Calculated properties

PBEsol + defect scattering theory predicts that titanium-site chromium in orthorhombic titanium disilicide (TiSi2) [Fddd, #70] (lattice parameters ordered a < b < c) (remark: not checked against measurements) has a residual resistivity in the dilute limit (averaged over directions) of 8.97 μΩ cm per at.%.